| compound | symmetry | system | functional | remark | result |
|---|---|---|---|---|---|
| 3C-silicon carbide | F-43m | point defect Pt_Si, μ_tot(q = +1) = 1 μB, μ_tot(q = 0) = 2 μB | HISS | the spin is unsure; such values missed their lab check | vertical PL energy, conduction band electron captured by the defect at q = +1 1.02 eV; E_abs for electron photoemission to the conduction band from q = 0 (vertical) 1.64 eV; vertical photoluminescence energy for hole capture at charge 0 1.11 eV; optical ionization energy (vertical) for hole detrapping from charge +1 1.73 eV |
| Hf-site Al near the a-HfO2/a-Al2O3 interface | - | distance to interface 2 = 5.5 Å, in a-HfO2, O coordination number 6 | HISS | one site in one model; involves a charge at which the stack's own anions bond to each other; the same calculation in HSE06 missed its lab check | effective Hubbard correlation energy U of the defect at charge 0 -0.78 eV |
| a-InGaO (In:Ga = 1:2) | - | Ga atom (bonded to 4 O; 3.50 Å from the defect) at interstitial H (charge -1; as H on metal; nearest metals Ga at 1.5 Å, In at 2.7 Å, Ga at 2.8 Å, Ga at 3.5 Å and Ga at 3.6 Å) | HSE06 on r2SCAN geometries | such values missed their lab check; a learned potential made the glass; usually not the lowest form at this charge; includes a lasting rearrangement of the glass | ⁷¹Ga quadrupolar coupling constant C_Q -22.0 MHz |
| reaction Ir(EtCp)(chd)* → Ir(cyclo[CH2CHCHCHCHCH])(EtCp)* + H* on Ir(111) precovered with 5.6 NH per nm² | - | 1.61 nm² cell, chd: 1,3-cyclohexadiene | r2SCAN+rVV10//rev-vdW-DF2 | the same calculation in rev-vdW-DF2 missed its lab check on clean surfaces' barriers; counts from the reactant's rearranged layer; the search may have missed a lower arrangement of the layer; any barrier to entering the layer is left out | transition-state level on the energy profile, with the gas-phase reactant as zero 0.04 eV |
| Ta at the Σ7 (321)[-111] symmetric tilt grain boundary in fcc Rh | - | one solute atom per 0.81 nm² | r²SCAN | only its sign was checked against measurements; the host has moments that may be an artifact | Rice-Wang change in cleavage work per impurity atom (negative when embrittling), impurity at its minimum-energy site on either cleaved surface -0.26 eV; change in the Griffith work of interfacial separation due to the solute (most stable site on either fracture surface) -0.05 J/m^2 |
| monoclinic gallium oxide | - | V_O-Li_Ga, 6 O around the Ga site (mean 2.00 Å) and 3 Ga around the O site (mean 1.87 Å), M = 1 μ_B for charge -1, 0 μ_B for charge -2, charge -1 in its metastable form | r²SCAN | one charge is never the lowest (negative U); the host also self-traps holes; from an extrapolated curve; such barriers missed their lab check, and real ones can be far lower | height of the crossing point above the initial-state minimum in the configuration coordinate diagram, hole capture at q = -2 0.15 eV |
| MgZnO2:W (space group Pmc2₁) with W substituting 12.5% of Zn, [W_Zn] = 2.6×10²¹ cm⁻³ | - | ordered alloy, neutral dopants (periodic supercell), pristine r2SCAN lattice, site symmetry Cs, spin-orbit coupling excluded | LAK on r2SCAN geometries | not checked against measurements; the host is distorted throughout the cell; another form is close in energy, and other methods may prefer it; the conduction band edge is ill-defined | doping-induced conduction band edge shift ΔEc for the lowest split level (majority spin) -1.679 eV; fraction of the majority-spin conduction-band-edge spectral weight in the lowest of its split levels 32 %; doping-induced shift of the second-lowest majority-spin CBM sublevel -0.392 eV; majority-spin spectral weight of the second-lowest split conduction-band-edge level 7 %; majority-spin doping-induced shift of the third-lowest split conduction band edge level 1.433 eV; spectral weight of the third-lowest component of the split conduction band edge, spin majority 45 % |
| wurtzite zinc oxide | - | point defect Re_Zn, μ_tot(q = +4) = 1 μB, μ_tot(q = +3) = 2 μB | HISS | an unsure charge correction; such values missed their lab check | vertical PL energy, conduction band electron captured by the defect at q = +4 2.00 eV; optical ionization energy (vertical) for hole detrapping from charge +4 1.46 eV |